First-principles data

Calculations on monoclinic HfS3 (hafnium trisulfide) (P2_1/m, No. 11) with rev-vdW-DF2 yield a formation energy of -1.3 eV per atom.
Calculations on cubic BaHg (Pm-3m, No. 221) with r2SCAN yield a shear modulus of 15 GPa and a Young's modulus of 38 GPa.
Calculations on orthorhombic La2YCo (Pnma, No. 62) with r2SCAN (remark: the magnetic order is undecided) yield a largest atomic moment of 0.77 μB, a magnetisation of 0.00 T, a size of the spin polarisation at Fermi level of 0.00 % and a lead of parallel spins over the best other order of -3 meV per magnetic atom.
Calculations on orthorhombic Cs2Cu2ZrS4 (C222, No. 21) with r2SCAN+rVV10 yield a lattice thermal conductivity in its best direction at 300 K by the Boltzmann equation in r2SCAN of 1.61 W/(m K).
Calculations on tetragonal CuZn2AlTe4 (I-42m, No. 121) with strained cells' levels (r2SCAN, without spin-orbit coupling) yield a holes' deformation potential of 1.4 eV.
With TASK, we obtain for tetragonal Be2SeS (P-4m2, No. 115) a calculated excess of the least direct gap over the band gap in TASK of 0.29 eV.
With r2SCAN, we obtain for chalcopyrite AgInSe2 (I-42d) a density of 5.63 g/cm³, an energy above competing phases of -34 meV/atom and a cohesive energy of 3.12 eV/atom. As measured, AgInSe2 (I-42d) has a density of 5.81 g/cm³ (chalcopyrite, X-ray) and a cohesive energy of 3.122 eV per atom (heat of atomization).
With r2SCAN, we obtain for orthorhombic CeCoGe2 (Cmcm, No. 63) a formation energy of -0.6 eV per atom.